DFT results

compound  space group  functional  lightness (L*)  a* value  CIELAB b*  colour coordinate C* (CIELAB)
intermetallic LaAgZn  Pnma  r²SCAN  84  0.00  10  10
intermetallic CaLa2Al  P4/mmm  r²SCAN  80  2  5  6
intermetallic RhZnGa  Pmmm  r²SCAN  76  4  22  22
Sr3Al2Ge2 (strontium aluminum germanide)  C2/m  r²SCAN  70  1  -2  2
As3La8PSe4  R-3m  r²SCAN+rVV10  56  -10  -7  12
intermetallic Y7Mg  Fm-3m  r²SCAN  80  3  6  7
intermetallic SrIrGaSn  R3m  r²SCAN  78  2  8  8
CaLaAgGa  F-43m  r²SCAN  82  -7  1  7
Ca2Ag3AlGe4 (calcium silver aluminum germanide)  P-4m2  r²SCAN  72  5  -4  7
HfAuZn2  Cmcm  r²SCAN  77  1  3  3
LaRhPd2Ga4  R-3m  r²SCAN  76  0.00  5  5
intermetallic La2Cu5Ga3  Ibam  r²SCAN  79  5  6  8
intermetallic Y2PdPt4Al3  P-4m2  r²SCAN  78  1  7  7
Ba2In4GaGe3 (barium indium gallium germanide)  P-4m2  r²SCAN  81  -1  0.00  1
intermetallic MgPdAuIn  F-43m  r²SCAN  72  15  -10  18
intermetallic VNi2Pd  I4/mmm  r²SCAN  87  0.00  -2  2